DFT results

According to PBEsol, the point defect Mo_Mg in akimotoite (MgSiO₃) (R3̄) (1/8 substitution) has a net spin magnetic moment per cell of 2 μB and a maximum local spin moment of 1.210 μB.